Computed values

At the r2SCAN with HSE06 band edges level, a lanthanum-for-strontium substitution in Sr4CaO5 (I4/m, #87) (in the growth that favours it most) (remark: further charges may be stable) shows a formation energy with Fermi level at valence band top (charge +1) of -4.08 eV and a formation energy with Fermi level at valence band top (charge 0) of 0.79 eV.

According to r2SCAN with HSE06 band edges, hydrogen in an interstitial position in Zr2Pt2GaSb (I-42d, #122) (in the growth that favours it most) has a formation energy with Fermi level at valence band top (charge +1) of 0.64 eV and a formation energy with Fermi level at valence band top (charge -1) of 2.61 eV.

According to r2SCAN with HSE06 band edges, Al on Mg's site in Mg5Se4S (Immm) (site 2a at 0 0 0, in the growth that favours it most) (remark: further charges may be stable) has a formation energy with Fermi level at valence band top (charge +1) of -1.21 eV and a formation energy with Fermi level at valence band top (charge -1) of 4.14 eV.

According to r2SCAN with HSE06 band edges, a lanthanum-for-calcium substitution in Ca6HfO8 (Fm-3m, #225) (in the growth that favours it most) (remark: further charges may be stable) has a formation energy with Fermi level at valence band top (charge +1) of -3.74 eV and a formation energy with Fermi level at valence band top (charge -1) of 7.27 eV.